Calculated properties

Calculations on Ni$_{3}$Pd$_{3}$Rb$_{4}$S$_{8}$ in #5 (biaxially strained by +2% in the (001) plane, cell otherwise fixed) with DFT (r2SCAN) yield a m$_{e}$* of 1.06 mₑ.